Calculated properties

Task: estimate the r2SCAN meta-GGA result for O4 Ru1 Ta1 (Cmmm) (remark: the magnetic order is undecided).
Answer: total magnetic moment per atom 0.17 Bohr magnetons per atom